At the PET-MAD-S 1.6 (machine-learned potential) level, CaOPbPo [P4/nmm, no. 129] shows an alloy formation enthalpy from the P4/nmm parent compounds Pb<sub>2</sub>OPo and Ca<sub>2</sub>OPo of 138.6 meV/atom.